{"compound": "In6AlN7", "space_group": "C2/m", "method": "SevenNet-l3i5 (machine-learned potential)", "arithmetic mean of the Voigt and Reuss shear moduli [GPa]": 69.68, "E_VRH [GPa]": 179.8, "VRH Poisson's ratio": 0.290, "polycrystalline longitudinal sound velocity [km s⁻¹]": 5.521, "transverse wave speed c_T in a polycrystalline solid [km s⁻¹]": 3.003, "θ_D^el [K]": 429.8}
{"compound": "Cu3Au-type Ni3Mn", "system": "-1% strain applied along the [111] axis", "method": "PBE", "lattice parameter a [angstrom]": 3.559, "D_calc [g/cc]": 8.512, "average nearest-neighbor distance [angstrom]": 2.506, "minimum first-shell distance around Mn [angstrom]": 2.506, "largest Mn–ligand distance in the first coordination shell [angstrom]": 2.527, "⟨ε_⊥⟩ [%]": 0.205, "experiment": "unstrained Ni3Mn (L1_2, Pm-3m): a = 3.59 Å"}
{"compound": "GeF2", "space_group": "P2_12_12_1", "method": "PBE0@PBE", "calculated E_gap [eV]": 5.91}
{"compound": "ZrHfO4", "space_group": "P-4m2", "method": "HSE06", "calculated E_gap [eV]": 5.90}
{"compound": "NbScGe2", "space_group": "Pmn2_1", "system": "biaxially strained by +0.75% in the (100) plane", "method": "PBE", "largest Sc–ligand distance in the first coordination shell [angstrom]": 3.102, "lattice strain Δd/d_0 of the (100) planes [%]": -0.647}
{"compound": "wurtzite MgO", "system": "+4.5% [11-20]/[1-100] shear strain", "method": "GW (G0W0 from PBEsol)", "calculated minimum direct energy gap [eV]": 5.705, "experiment": "unstrained MgO (rock-salt, Fm-3m): band gap 7.8 eV (approximate)"}
{"compound": "AlInSb2", "space_group": "P3m1", "system": "biaxially strained by -0.5% in the (0001) plane", "method": "LDA", "electron band mass [m₀]": 0.03}
{"compound": "ScMnNi2P2", "space_group": "Pmn21", "method": "SevenNet-0 (machine-learned potential)", "atomic volume [Å³ per atom]": 12.8}